First-principles data

Q: What does transition-state theory on rev-vdW-DF2//r2SCAN+rVV10 (no better than guessing on published processes) give for the initial uptake of tetrakis(ethylmethylamido)hafnium with no inhibitor on W(110), with half a layer of O in threefold hollows (2×1) versus amorphous SiO2 with 4.1 OH per nm² (partial pressure of the precursor: 10 Pa) (remark: this method missed its lab check on sticking probabilities; first steps on ideal surfaces, not a film's selectivity; one patch of a glass that a learned potential made; the slab has a lower form; this approach missed its lab check on selectivity; uptake on O-covered W may be too high; uptake on SiO2 may be too high)?
A: The log10 of the uptake rate on O-covered W over that on SiO2 (150 °C) is 0.0, the log10 of the uptake rate on O-covered W over that on SiO2 (250 °C) is 0.0 and the log10 of the uptake rate on O-covered W over that on SiO2 (350 °C) is 0.0.